{"formula": "RhHf", "sg": "Cmcm, #63", "xc": "r²SCAN", "bulk modulus [GPa]": 184}
{"formula": "AlYBa2O5", "sg": "P21/m, #11", "xc": "r²SCAN", "bulk modulus [GPa]": 83}
{"formula": "Zn5Cu2Ir", "sg": "P4/mmm, #123", "xc": "r²SCAN", "bulk modulus [GPa]": 148}
{"formula": "CaNa7Si8O7N9", "sg": "P1, #1", "xc": "r2SCAN+rVV10", "bulk modulus [GPa]": 119}
{"formula": "In13Cd2Ag3Ni6", "sg": "Amm2, #38", "xc": "r²SCAN", "bulk modulus [GPa]": 88}
{"formula": "MnHAsO3", "sg": "P-31m, #162", "xc": "r2SCAN+U+rVV10", "bulk modulus [GPa]": 27}
{"formula": "Se16O31", "sg": "C2, #5", "xc": "r2SCAN+rVV10", "bulk modulus [GPa]": 31}
{"formula": "AuPt3S4", "sg": "Cmmm, #65", "xc": "r²SCAN", "bulk modulus [GPa]": 124}
{"formula": "RuZrTe", "sg": "Pnma, #62", "xc": "r²SCAN", "bulk modulus [GPa]": 164}
{"formula": "Ba5NiPd3Zn", "sg": "Cmc21", "xc": "r²SCAN", "bulk modulus [GPa]": 25}
{"formula": "AlGe7", "sg": "P-43m", "xc": "r²SCAN", "bulk modulus [GPa]": 67}
{"formula": "L12 AlZr3", "xc": "r²SCAN", "bulk modulus [GPa]": 102}
{"formula": "ordered GaSb0.75As0.25", "sg": "P-43m, #215", "xc": "r2SCAN+rVV10", "bulk modulus [GPa]": 59}
{"formula": "GaCdLiS3", "sg": "Pnnm, #58", "xc": "r2SCAN+rVV10", "bulk modulus [GPa]": 36}
{"formula": "InSbO2F4", "sg": "P2/c", "xc": "r2SCAN+rVV10", "bulk modulus [GPa]": 59}
{"formula": "Ba7SrBi4Rh3IrO20", "sg": "P1", "xc": "r2SCAN+rVV10", "bulk modulus [GPa]": 91}